Computed values

r2SCAN+D3(BJ) gives TaSe₂ [R-3m, no. 166] ((0001) in-plane biaxial strain of +3%, no out-of-plane cell relaxation) (remark: without LO-TO splitting) an ω_max(Γ) of 254 cm-1.
DFT (r2SCAN) predicts that InRh2Si [P4/mmm] has a phonon-limited in-plane resistivity ρab at 300 K of 14.67 μΩ-cm, a phonon resistivity ρph parallel to c at T = 300 K of 9.454 μΩ-cm, an electron-phonon coupling constant λ of 0.300 and a mean free path le of conduction electrons at 300 K of 14.39 nm.